We ran LAK on r2SCAN geometries on an O atom (bonded to 1 In and 2 Ga; 3.53 Å from the defect) at interstitial H (charge -1; as a hydroxyl; nearest metals Ga at 2.3 Å, Zn at 2.6 Å, In at 2.7 Å, Ga at 2.8 Å and In at 2.8 Å) in amorphous In-Ga-Zn oxide (In:Ga:Zn = 3:1:2) (remark: such values missed their lab check; a learned potential made the glass; it may ionize in a larger cell; metals trap two of the electrons, and in HSE06 such forms are almost never as stable as charge +1) and found that its C_Q(¹⁷O) is 4.64 MHz.

We ran DFT-r2SCAN on an O atom (bonded to 3 In and 1 Ga; 2.83 Å from the defect) at two interstitial H from a split H2 (charge 0; as one H on metal and a hydroxyl; the metals nearest to either H are In at 1.7 Å, Ga at 2.5 Å, In at 2.7 Å, In at 2.8 Å and In at 3.0 Å) in amorphous In-Ga oxide (In:Ga = 2:1) (remark: such values missed their lab check; a learned potential made the glass) and found that its C_Q(¹⁷O) is -1.45 MHz and its EFG asymmetry parameter η is 0.61.

When an O atom (neighbours Zn at 1.92 Å (which has 4 O), In at 2.08 Å (4 O), In at 2.15 Å (5 O), Zn at 2.19 Å (5 O); 3.19 Å from the defect) at interstitial H (charge -1; as H on metal; nearest metals In at 1.8 Å, Zn at 1.9 Å, Zn at 2.1 Å, In at 2.9 Å and In at 2.9 Å) in amorphous In-Zn oxide (In:Zn = 1:2) is calculated with LAK on r2SCAN geometries (remark: such values missed their lab check; a learned potential made the glass; usually not the lowest form at this charge; the sign means little, as η is near 1), the C_Q(¹⁷O) is -1.43 MHz and the EFG asymmetry parameter η is 0.79.

We ran DFT-r2SCAN on an O atom (bonded to 4 In; 3.22 Å from the defect) at an O vacancy (charge +2; the missing O was bonded to 4 In; nearest metals In at 2.5 Å, In at 2.5 Å, In at 2.5 Å, In at 2.7 Å and In at 3.5 Å) in In₂O₃ in the amorphous state (remark: such values missed their lab check; a learned potential made the glass) and found that its C_Q(¹⁷O) is 2.09 MHz and its EFG asymmetry parameter η is 0.32.

When an O atom (bonded to 1 In and 3 Zn; 2.94 Å from the defect) at an O vacancy with one H 3.4 Å away (charge -1; as H on metal; the missing O was bonded to 3 In and 1 Zn; the metals nearest to the vacant site are In at 1.7 Å, Zn at 2.0 Å, Zn at 2.2 Å, Zn at 2.7 Å and Zn at 3.0 Å) in a-In-Zn-O (cation ratio In:Zn = 1:3) is calculated with LAK on r2SCAN geometries (remark: such values missed their lab check; a learned potential made the glass; it may ionize in a larger cell; metals trap two of the electrons, and in HSE06 such forms are almost never as stable as charge +1), the C_Q(¹⁷O) is 3.89 MHz.

When an O atom (bonded to 2 In and 2 Zn; 2.78 Å from the defect) at an O vacancy with one H 2.3 Å away (charge -1; as H on metal; the missing O was bonded to 1 In and 2 Ga; the metals nearest to the vacant site are Ga at 1.5 Å, Zn at 1.6 Å, Zn at 2.3 Å, Ga at 2.5 Å and Ga at 3.0 Å) in amorphous InGaZnO4 is calculated with LAK on r2SCAN geometries (remark: such values missed their lab check; a learned potential made the glass; metals trap two of the electrons, and in HSE06 such forms are almost never as stable as charge +1), the C_Q(¹⁷O) is 2.07 MHz.

When an O atom (bonded to 4 Zn; 2.72 Å from the defect) at an O vacancy holding one H (charge +1; as H on metal; the missing O was bonded to 4 Zn; nearest metals Zn at 1.7 Å, Zn at 1.9 Å, Zn at 2.1 Å, Zn at 2.4 Å and Zn at 3.4 Å) in amorphous Ga-Zn oxide (Ga:Zn = 1:2) is calculated with HSE06 on r2SCAN geometries (remark: such values missed their lab check; a learned potential made the glass), the C_Q(¹⁷O) is 3.62 MHz.

We ran DFT-r2SCAN on an O atom (bonded to 1 In, 2 Ga and 1 Zn; 3.68 Å from the defect) at interstitial H (charge -1; as H on metal; nearest metals Ga at 1.5 Å, Ga at 2.6 Å, Ga at 2.8 Å, Ga at 3.4 Å and Zn at 3.4 Å) in amorphous In-Ga-Zn oxide (In:Ga:Zn = 1:2:1) (remark: such values missed their lab check; a learned potential made the glass; usually not the lowest form at this charge; includes a lasting rearrangement of the glass) and found that its C_Q(¹⁷O) is 2.00 MHz and its EFG asymmetry parameter η is 0.60.